Relaxed structures from a DFT study of these cases:
- solid BiGa(tBu)3(Et)3; molecular crystal
- gaseous BiGa(tBu)3(Et)3

They can include metastable forms, forms that only their symmetry keeps from distorting, and reference structures, such as a clean host or a free molecule. Many lattices were held, and may come from another functional.

The crystal (BiGaC18H42), relaxed in rev-vdW-DF2 with the lattice free:
{"group": "P2_1/c", "cell": {"a": 14.151, "b": 9.649, "c": 15.98, "beta": 91.01}, "sites": [["Bi", "4e", 0.2493, 0.7403, 0.6056], ["C", "4e", 0.0446, 0.0021, 0.1499], ["C", "4e", 0.0744, 0.6806, 0.9881], ["C", "4e", 0.1013, 0.2322, 0.2019], ["C", "4e", 0.1234, 0.0764, 0.1994], ["C", "4e", 0.1244, 0.0205, 0.2891], ["C", "4e", 0.1698, 0.1327, 0.9753], ["C", "4e", 0.1764, 0.6126, 0.1959], ["C", "4e", 0.1816, 0.6656, 0.9878], ["C", "4e", 0.2353, 0.5869, 0.275], ["C", "4e", 0.2639, 0.1345, 0.024], ["C", "4e", 0.2959, 0.2142, 0.5336], ["C", "4e", 0.3373, 0.0551, 0.9732], ["C", "4e", 0.3667, 0.2123, 0.2618], ["C", "4e", 0.3712, 0.0698, 0.2189], ["C", "4e", 0.3746, 0.5431, 0.7865], ["C", "4e", 0.3875, 0.6387, 0.1001], ["C", "4e", 0.4454, 0.6777, 0.0243], ["C", "4e", 0.4627, 0.0606, 0.1692], ["Ga", "4e", 0.2524, 0.0588, 0.1434], ["H", "4e", 0.0248, 0.5218, 0.3209], ["H", "4e", 0.0315, 0.2493, 0.7308], ["H", "4e", 0.0391, 0.0366, 0.0844], ["H", "4e", 0.0418, 0.6331, 0.9318], ["H", "4e", 0.043, 0.6302, 0.043], ["H", "4e", 0.0529, 0.7096, 0.4888], ["H", "4e", 0.0537, 0.0346, 0.3172], ["H", "4e", 0.0543, 0.6115, 0.6496], ["H", "4e", 0.0978, 0.2212, 0.6389], ["H", "4e", 0.1077, 0.66, 0.2097], ["H", "4e", 0.115, 0.1945, 0.0062], ["H", "4e", 0.1407, 0.5914, 0.7918], ["H", "4e", 0.1419, 0.0267, 0.9665], ["H", "4e", 0.154, 0.2093, 0.7395], ["H", "4e", 0.1633, 0.5168, 0.1601], ["H", "4e", 0.1759, 0.0748, 0.3301], ["H", "4e", 0.1787, 0.178, 0.9119], ["H", "4e", 0.1979, 0.5185, 0.3188], ["H", "4e", 0.2045, 0.5565, 0.9877], ["H", "4e", 0.2131, 0.7184, 0.9341], ["H", "4e", 0.2443, 0.1518, 0.5685], ["H", "4e", 0.2514, 0.6841, 0.3087], ["H", "4e", 0.3032, 0.2236, 0.3004], ["H", "4e", 0.3033, 0.5367, 0.2614], ["H", "4e", 0.3035, 0.1648, 0.4712], ["H", "4e", 0.3119, 0.5424, 0.8264], ["H", "4e", 0.3147, 0.5524, 0.4601], ["H", "4e", 0.3474, 0.1057, 0.9117], ["H", "4e", 0.3649, 0.2051, 0.5663], ["H", "4e", 0.3668, 0.2014, 0.7163], ["H", "4e", 0.3673, 0.5286, 0.1002], ["H", "4e", 0.3812, 0.648, 0.7595], ["H", "4e", 0.4069, 0.0503, 0.0049], ["H", "4e", 0.4078, 0.654, 0.965], ["H", "4e", 0.4253, 0.6614, 0.1593], ["H", "4e", 0.4288, 0.2277, 0.3042], ["H", "4e", 0.4376, 0.5278, 0.8281], ["H", "4e", 0.4631, 0.711, 0.5238], ["H", "4e", 0.4688, 0.1442, 0.1226], ["H", "4e", 0.4694, 0.5393, 0.6362], ["H", "4e", 0.4749, 0.5693, 0.2879], ["H", "4e", 0.4871, 0.1204, 0.4759]]}

A free molecule (1 Bi, 18 C, 1 Ga and 42 H atoms), relaxed in rev-vdW-DF2:
62
pbc="F F F"
H 3.573 0.022 1.682
H 3.775 -1.391 0.617
H 3.643 -1.613 2.378
H 1.86 -3.11 0.393
H 0.298 -2.817 1.2
H 1.74 -3.212 2.165
H 1.312 0.404 2.914
H 0.006 -0.792 2.73
H 1.498 -1.235 3.584
H 2.986 1.706 -1.942
H 3.768 1.498 -0.355
H 3.308 3.122 -0.915
H 0.923 3.824 -1.067
H -0.403 2.756 -0.565
H 0.485 2.42 -2.07
H 0.721 2.454 1.71
H 1.964 3.59 1.133
H 2.445 2.014 1.802
H 3.253 -0.774 -2.322
H 2.535 -2.096 -3.272
H 2.816 -2.308 -1.529
H 1.396 0.743 -3.284
H -0.317 0.32 -3.043
H 0.696 -0.651 -4.138
H 0.31 -2.954 -1.246
H 0.147 -2.748 -3.007
H -0.946 -1.881 -1.909
H -3.552 -3.638 1.042
H -1.994 -3.247 0.289
H -3.503 -2.655 -0.434
H -3.952 1.824 -2.827
H -2.209 1.865 -2.498
H -3.351 2.553 -1.325
H -2.664 2.443 3.725
H -1.127 1.711 3.225
H -2.537 0.682 3.551
H -2.386 -1.767 2.33
H -3.899 -1.163 1.602
H -3.14 -0.465 -2.042
H -4.283 0.222 -0.856
H -2.322 2.718 1.21
H -3.737 1.679 1.529
C 3.26 -1.022 1.52
C 1.386 -2.65 1.275
C 1.102 -0.658 2.722
C 2.989 2.059 -0.898
C 0.597 2.764 -1.031
C 1.688 2.516 1.181
C 2.498 -1.578 -2.291
C 0.695 -0.099 -3.175
C 0.098 -2.216 -2.034
C -2.991 -2.842 0.523
C -3.196 1.721 -2.03
C -2.22 1.641 3.111
C 1.732 -1.165 1.42
C 1.608 1.932 -0.233
C 1.081 -1.041 -2.03
C -2.906 -1.583 1.378
C -3.304 0.367 -1.341
C -2.647 1.765 1.653
Ga 1.164 -0.072 -0.222
Bi -1.771 0.11 0.338

A free molecule (1 Bi, 18 C, 1 Ga and 42 H atoms), relaxed in rev-vdW-DF2:
62
pbc="F F F"
H -2.169 3.261 0.954
H -1.808 3.439 2.687
H -2.893 2.141 2.136
H 0.384 3.167 0.476
H 1.401 2.014 1.371
H 0.644 3.375 2.225
H -1.391 0.515 3.445
H 0.345 0.396 3.075
H -0.297 1.847 3.882
H -1.531 -2.537 -0.938
H -3.107 -1.723 -1.092
H -2.942 -3.15 -0.043
H -1.796 -3.065 2.125
H -0.936 -1.612 2.688
H -0.311 -2.543 1.305
H -3.952 -1.864 1.839
H -4.068 -0.369 0.88
H -3.219 -0.361 2.445
H -1.243 3.279 -1.124
H -1.219 2.887 -2.859
H 0.156 2.429 -1.824
H -3.498 2.071 -0.855
H -3.706 0.426 -1.505
H -3.454 1.794 -2.612
H -0.137 0.061 -2.776
H -1.548 0.615 -3.701
H -1.692 -0.791 -2.619
H 2.747 -0.226 -3.344
H 3.792 1.207 -3.283
H 2.065 1.353 -2.906
H 2.995 -3.979 -2.454
H 3.577 -3.342 -0.907
H 3.638 -2.329 -2.365
H 4.123 -0.71 3.091
H 2.729 0.332 2.753
H 4.129 0.336 1.659
H 3.412 1.363 -0.754
H 4.14 -0.205 -1.187
H 1.029 -3.298 -0.975
H 1.079 -2.302 -2.444
H 2.207 -2.074 2.081
H 3.623 -2.073 0.996
C -1.974 2.695 1.88
C 0.481 2.622 1.426
C -0.515 1.087 3.103
C -2.431 -2.224 -0.382
C -1.232 -2.171 1.788
C -3.397 -0.952 1.533
C -0.945 2.508 -1.852
C -3.152 1.369 -1.632
C -1.231 0.202 -2.72
C 2.946 0.703 -2.786
C 3.032 -3.073 -1.825
C 3.489 -0.31 2.281
C -0.752 1.77 1.753
C -2.089 -1.343 0.824
C -1.628 1.162 -1.593
C 3.253 0.432 -1.318
C 1.631 -2.56 -1.527
C 2.861 -1.436 1.469
Ga -1.199 0.424 0.272
Bi 1.552 -0.661 -0.242
